DFT results

[r2SCAN meta-GGA] As2S5 [Fdd2]: bulk modulus K = 7 GPa
[derived from DFT (r2SCAN)] Ga4SnO8 [C2/m]: starting DFT (r2SCAN) gap for G0W0 = 2.91 eV